rev-vdW-DF2 predicts that the reaction Ru(CH2CHCHCH2)(CO)3(g) + 11/2 O2(g) → Ru(s) + 4 CO2(g) + 3 CO(g) + 3 H2O(g) (remark: this method missed its lab check, putting depositions too far uphill) has a ZPE-uncorrected reaction energy (electronic energies only) of -20.74 eV, a Gibbs free energy of reaction at 200 °C and 1 bar partial pressure of each gas of -22.99 eV, a Gibbs free energy of reaction at 300 °C and 1 bar partial pressure of each gas of -23.45 eV and a Gibbs free energy of reaction at 400 °C and 1 bar partial pressure of each gas of -23.91 eV.